First-principles data

| Compound | Symmetry | System | Functional | Remark | Result |
|---|---|---|---|---|---|
| TaTi2NbSi8 | Amm2 | - | DFT (PBE) | - | N(E) within ~0.4 eV of EF 0.418 states/eV per atom |
| SnGe7Si2 | R3m | -2% biaxial strain in the (0001) plane | PET-MAD-S 1.6 (machine-learned potential) | - | strain energy 8.678 meV/atom; avg. in-plane stress (+ = tension) -3.040 GPa |
| Li2ZrMoO6 | R3 | - | PET-OMat-S (machine-learned potential) | - | Voigt–Reuss–Hill shear modulus 61.02 GPa; VRH-averaged elastic modulus E 152.9 GPa; C11 182.5 GPa; C12 53.43 GPa; C13 65.41 GPa; C33 197.1 GPa |
| Li4AgAlSn2 | C2/m | - | DFT (LDA) | - | N(E) within ~0.2 eV of EF 0.252 states/eV per atom |
| ZrWHf2N4 | P-3m1 | - | PET-OMat-S (machine-learned potential) | - | C44 124.2 GPa; isotropic Poisson ratio (VRH) 0.288; speed of sound (longitudinal, polycrystalline) 5.883 km s⁻¹; S-wave velocity of the polycrystalline material 3.209 km s⁻¹; elastic-constant Debye temperature TD 468.7 K |
| Pd3Au3Sn2 | Pmm2 | at 12 GPa | DFT (PBEsol) | - | volume per atom 15.9 A^3/atom |
| SiIn | I-4m2 | - | PBE+D3(BJ) | doubtful: it includes the strain energy of another functional's geometry | ΔEf 0.39 eV atom⁻¹ |
| SnPbZr2O6 | Pmm2 | +1.5% uniaxial strain along [010] | DFT (PBE) | - | lattice constant a 4.123 Å; cell parameter along the b axis 8.429 Å; cell parameter along the c axis 4.305 Å; mass density 6.707 g/cm3; mean NN distance 2.137 Å; shortest Zr nearest-neighbour distance 1.970 Å |
| Sc2Al3B3N8 | Pm | at 2 GPa | DFT (PBEsol) | - | reciprocal of the direction-averaged inverse hole effective mass 1.341 m_e |
| InAl2BP4 | P3m1 | - | HSE06@PBE | - | calculated E_gap 0.94 eV |
| WMoN | I4_1md | - | DFT (PBE) | - | volume per atom 12.1 A^3/atom |
| MgMnO2 | P3m1 | - | DFT (LDA) | - | total magnetic moment per atom 1.23 μB/atom |